DFT results

Task: estimate the HSEsol result for Pb2ZrGeO6 (I4mm) (Amm2 configuration, 100% heteroatomic pairs) (remark: doubtful: it includes the strain energy of another functional's geometry).
Answer: total energy with respect to the Pmm2-ordered phase -20.98 meV/atom

Q: What does GGA-PBE give for In4PAs2Sb (Aem2)?
A: The total energy with respect to the Pmm2-ordered phase is 4.062 meV/atom.

Q: What does PET-OMat-S (machine-learned potential) give for In4P2AsSb (P-4m2)?
A: The total energy with respect to the Pmm2-ordered phase is 2.077 meV/atom.

Q: What does PET-MAD-S 1.6 (machine-learned potential) give for In2AlGaAs3Sb (Amm2) (Amm2 configuration, 50% heteroatomic pairs)?
A: The total energy with respect to the Pmm2-ordered phase is 10.35 meV/atom.

Task: estimate the HSE result for Hf3ZrO8 (P-1) (remark: doubtful: it includes the strain energy of another functional's geometry).
Answer: total energy with respect to the Pmm2-ordered phase -0.124 meV/atom

Q: What does GGA-PBEsol give for Ga4PAs3 (Amm2)?
A: The total energy with respect to the Pmm2-ordered phase is 2.401 meV/atom.

Task: estimate the BLYP result for KLaTi2O6 (P4/mmm).
Answer: total energy with respect to the Pmm2-ordered phase 22.33 meV/atom

Task: estimate the GGA-PBEsol result for Nb4CN3 (C2/m) (P-3m1 ordering) (remark: doubtful: it includes the strain energy of another functional's geometry).
Answer: total energy with respect to the Pmm2-ordered phase -1.952 meV/atom

Q: What does LDA give for Al4PAs2Sb (Amm2) (remark: doubtful: it includes the strain energy of another functional's geometry)?
A: The total energy with respect to the Pmm2-ordered phase is 15.30 meV/atom.